Computed values

* α-cristobalite SiO2(101) with 4.9 single silanols per nm², reaction O-Sb(OEt)2* + H2S → O-Sb(OEt)(SH)* + EtOH (co-reactant's ligand exchange; following O-H* + Sb(OEt)3 → O-Sb(OEt)2* + EtOH; the grafted Sb is bonded to one O of the surface), 1.63 nm² cell: ωB97M-V//r2SCAN+rVV10 (remark: not checked against measurements) adsorption energy of the reactant before it reacts (negative values mean binding) -0.41 eV, reaction energy from separated reactants to separated products 0.08 eV, energy change from separated reactants to products still adsorbed on the surface 0.05 eV, energy needed to release the adsorbed product into the gas phase 0.03 eV
* a shorted capacitor of polar (Pca21) Hf0.5Zr0.5O2 (001) between Ta-ended TaN(111) electrodes, 8 cation planes thick, ordered alloy, rock-salt TaN strained to fit the film, abrupt single-domain model, polarization counted from cubic fluorite, with 1/2 O added for each outermost cation at its top interface, polarized away from the top interface: HSE06 band edges on the r2SCAN+rVV10 line-up (remark: this method missed its lab check; an electrode reconstructed) φ$_{Bn}$ at the interface where P points from the electrode into the film 1.13 eV, electron Schottky barrier height with polarization pointing toward the interface 2.22 eV, hole injection barrier at the electrode from which the polarization points away 4.66 eV, p-type Schottky barrier with polarisation pointing towards the interface 3.57 eV
* bare m-WO$_{3}$(001), band of the symmetric Mo-O stretch of O bonded to Mo and W (one mode per cell) at the reacting site after the step MoO2Cl2 → MoO2Cl* + Cl*, A$_{cell}$ = 1.1 nm²: r2SCAN+rVV10 (remark: the product may have lower forms) average length of the stretching bonds 1.739 Å, Cartesian interatomic force constant along the bond 38.2 eV/Å²
* β-Si$_{3}$N$_{4}$(10$\bar{1}$0) surface with 4.5 NH$_{2}$ groups and 4.5 NH groups per nm², etch step (*N)3Si(NH2) + HCl(g) → (*N)2SiCl(NH2) + *NH (HCl breaking the Si-N back bond), 1.32 nm² slab model: HSE06-D3(BJ)//r2SCAN+rVV10 with a ωB97M-V cluster correction (remark: not checked against measurements) reaction energy ΔE$_{r}$ (product relative to isolated reactants) 0.51 eV
* amorphous HfO$_{2}$ with an OH surface density of 6.7 per nm², one impact of a neutral 25 eV Ar atom, incidence along the surface normal, lateral distance 1.81 Å to the H atom 0.8 Å below the top and 1.95 Å to the O atom 1.2 Å below the top, slab temperature 0 K: r2SCAN molecular dynamics (remark: one trajectory, not a mean; a learned potential made the glass) largest depth attained by Ar along the inward normal from the uppermost host atom (negative above it) 3.13 Å, projectile–H distance of closest approach 2.03 Å, projectile–Hf distance of closest approach 1.87 Å, projectile–O distance of closest approach 1.82 Å
* m-ZrO$_{2}$, Si$_\text{Zr}$–H$_\text{i}$ center, charge 0, spin 1/2, about C1 symmetry, nucleus: O with 1 Si at 1.66 Å and 2 Zr at 2.15 to 2.20 Å, 1.66 Å from the atom with the most spin: r2SCAN on HSE06 geometries (remark: this charge is never the stable one; in a test radical the isotropic part was over 25% off the all-electron value) a$_{iso}$(¹⁷O) -58.0 MHz, anisotropic ¹⁷O hyperfine coupling constant b (A∥ = a + 2b) -13.1 MHz
* ordered Hf$_{0.5}$Zr$_{0.5}$O$_{2}$ (No. 7), Al$_\text{Zr}$–La$_\text{Zr}$ center, polar orthorhombic phase, Hf and Zr in alternate (001) planes, charge -1, spin 1/2, about C1 symmetry, nucleus: Zr with 7 O at 2.06 to 2.22 Å, 2.15 Å from the atom with the most spin: PBEsol on HSE06 geometries (remark: this charge is never the stable one; the isotropic part lacks core polarization) ⁹¹Zr anisotropic hyperfine coupling constant b (A∥ = a + 2b) 0.18 MHz
* a single Co adatom on Cu(100) with a quarter monolayer of Cl: DFT (PBEsol) (remark: the same calculation in r2SCAN+rVV10 missed its lab check on metal adatoms; the added element's arrangement is assumed) E$_{ad}$, free-atom reference (negative for exothermic adsorption) -4.134 eV